First-principles data

crystal; symmetry; theory; shortest Nb–C distance [Å]; shortest Nb–Si distance [Å]; shortest Nb–Au distance [Å]
Au1 C2 Nb4 Si1; P-6m2; DFT (r2SCAN); 2.18; 2.65; 2.90